First-principles data

Q: What does B3LYP-D4/C-PCM give for the first transition state in the aqueous cleavage of the Ti-N bond of Ti(NH2)3-NHTi(NH2)3 (a cluster model of a nitrogen-rich nitride of Ti) by HF2⁻ (3 further explicit waters, etchant at 1 mol/L, a path on which the metal first binds the new group; at this point: Ti-F forms)?
A: The d(Ti–N) for the bond to the leaving group is 2.145 angstrom, the absolute value of the imaginary frequency is 74 cm-1, the length of the forming Ti–F bond is 2.927 angstrom and the angle between the incoming and leaving groups at the reaction center is 94 degrees.

Q: What does B3LYP-D4/C-PCM give for the intermediate in the aqueous cleavage of the Ti-N bond of Ti(OOH)(OH)2-NHTi(OH)3 (a cluster model of titanium nitride in peroxide) by HF (3 further explicit waters, etchant at 1 mol/L, a path on which the metal first binds the new group; at this point: with the bond whole and a new group other than water on the metal)?
A: The d(Ti–N) for the bond to the leaving group is 2.156 angstrom, the interatomic distance between Ti and F in the new bond is 1.846 angstrom and the entering group–reaction centre–leaving group bond angle is 159 degrees.

Task: estimate the B3LYP-D4/C-PCM result for the second transition state in the aqueous cleavage of the Ti-N bond of TiF3-NH2 (a cluster model of the oxidised surface of a nitride of Ti) by HF with H3O⁺ (3 further explicit waters, etchant at 1 mol/L, its parts already together, a path on which the metal first binds the new group; at this point: Ti-N breaks and H transfer).
Answer: d(Ti–N) for the bond to the leaving group 2.761 angstrom and absolute value of the imaginary frequency 168 cm-1

Q: What does ωB97X-D3(BJ) give for the product complex of the gas-phase protolysis Ti(N(CH3)2)4 + HCOOH → Ti(N(CH3)2)3(HCOO) + HN(CH3)2 (singlet)?
A: The scissile Ti–N bond distance is 2.40 angstrom, the Ti-N Mayer bond order (bond broken by the reaction) is 0.28, the scissile H–O bond distance is 2.70 angstrom, the H-O Mayer bond order (bond broken by the reaction) is 0.00, the d(Ti–O) for the bond formed by the reaction is 2.21 angstrom and the Ti-O Mayer bond order (bond formed by the reaction) is 0.96.

Q: What does ωB97X-D3(BJ) give for gaseous Ti(NMe2)2(OH)2⁻ (doublet, anion of: bis(dimethylamido)dihydroxotitanium)?
A: The titanium–nitrogen distance (centre to ligand) is 1.985 angstrom, the titanium–oxygen distance (centre to ligand) is 1.937 angstrom, the θ(N–Ti–N) is 106 degrees, the min ∠N-Ti-O is 108 degrees, the θ<sub>max</sub>(N–Ti–O) is 112 degrees and the θ(O–Ti–O) is 111 degrees.

Q: What does B3LYP-D4/C-PCM give for the first intermediate in the aqueous cleavage of the Ti-N bond of Ti(NH2)3-NHTi(NH2)3 (a cluster model of a nitrogen-rich nitride of Ti) by H2O2 (keeping its O-O bond) (3 further explicit waters, etchant at 1 mol/L, a path on which the metal first binds the new group; at this point: with the bond whole and a new group other than water on the metal)?
A: The d(Ti–N) for the bond to the leaving group is 2.191 angstrom.

Task: estimate the ωB97X-D3(BJ) result for gaseous Ti(NH2) (name: amidotitanium).
Answer: titanium–nitrogen distance 1.932 angstrom

Task: estimate the PBE0-D3(BJ) result for gaseous Ti(NMe2)3(OCH2CF3).
Answer: distance from the central Ti to the ligand N atom 1.883 angstrom, distance from the central Ti to the ligand O atom 1.841 angstrom, IAO atomic charge at the Ti center 1.35 e and atoms-in-molecules (AIM) charge of the central Ti atom 2.15 e

Task: estimate the ωB97X-D3(BJ) result for the transition state of the gas-phase ligand exchange Ti(N(CH3)2)4 + SiH2Cl2 → Ti(N(CH3)2)3Cl + SiH2ClN(CH3)2 (singlet path).
Answer: breaking Ti–N bond length 2.19 angstrom, Mayer bond order (MBO) of the Ti–N bond being broken 0.42, breaking Si–Cl bond length 2.26 angstrom, Mayer bond order (MBO) of the Si–Cl bond being broken 0.81, length of the forming Ti–Cl bond 3.62 angstrom and MBO(Ti···Cl) for the bond being formed 0.10

Q: What does PBE0-D3(BJ) give for gaseous Ti(NMe2)3(NC4H8) (NC4H8: pyrrolidino)?
A: The distance from the central Ti to the ligand N atom is 1.902 angstrom, the IAO atomic charge at the Ti center is 1.33 e and the atoms-in-molecules (AIM) charge of the central Ti atom is 2.12 e.

Q: What does B3LYP-D4/C-PCM give for the intermediate in the aqueous cleavage of the Ti-N bond of Ti(OH)3-NHTi(OH)3 (a cluster model of the oxidised surface of a nitride of Ti) by NH3 (3 further explicit waters, etchant at 1 mol/L, a path on which the metal first binds the new group; at this point: with the bond whole and a new group other than water on the metal)?
A: The d(Ti–N) for the bond to the leaving group is 2.151 angstrom.

Task: estimate the B3LYP-D4/C-PCM result for the transition state in the aqueous cleavage of the Ti-N bond of Ti(OOH)(OH)2-NHTi(OH)3 (a cluster model of titanium nitride in peroxide) by OH⁻ (3 further explicit waters, etchant at 1 mol/L, hydrolysis; at this point: Ti-N breaks).
Answer: d(Ti–N) for the bond to the leaving group 3.026 angstrom and absolute value of the imaginary frequency 76 cm-1